{"formula": "Hf2ZrTiS4Se4", "sg": "P1", "xc": "HSE06+D3(BJ)", "remark": "doubtful", "CBM effective mass [m0]": 0.50}
{"formula": "NaAlSe2", "sg": "#5", "xc": "PBEsol", "CBM effective mass [m0]": 0.37}
{"formula": "La2YScO8", "sg": "Cm", "xc": "r2SCAN", "remark": "doubtful", "CBM effective mass [m0]": 2.38}
{"formula": "Ba2AgAuO4", "sg": "C2/m", "xc": "r2SCAN", "CBM effective mass [m0]": 0.72}
{"formula": "YSAt", "sg": "#11", "xc": "HLE16", "remark": "doubtful", "CBM effective mass [m0]": 1.69}
{"formula": "Cs2RbMg3H9", "sg": "#166", "xc": "r²SCAN+SOC", "CBM effective mass [m0]": 0.40}
{"formula": "Mg2Al2Se3Te2", "sg": "#164", "xc": "vdW-DF3-opt2", "CBM effective mass [m0]": 0.30}
{"formula": "CdSiF6", "sg": "R-3", "xc": "HSE06", "CBM effective mass [m0]": 0.59}
{"formula": "Mg5SSe4", "sg": "#160", "xc": "LAK", "CBM effective mass [m0]": 0.25}
{"formula": "BaZn2MgSi2O8", "sg": "#147", "xc": "mBJ", "CBM effective mass [m0]": 0.45}
{"formula": "BePbZn2S4", "sg": "#121", "xc": "GLLB-SC", "CBM effective mass [m0]": 0.31}
{"formula": "Cd2Be2SeTe3", "sg": "#156", "xc": "PBEsol", "CBM effective mass [m0]": 0.13}